rhombohedral Zn6HgO7 [R3] / r²SCAN, for one domain at 0 K / size of the longitudinal piezoelectric coefficient d along c: 12.1 pC/N
BiCu2SbS4 [Pmn21] / r²SCAN+D4, for one domain at 0 K / size of the longitudinal piezoelectric coefficient d along c: 1.6 pC/N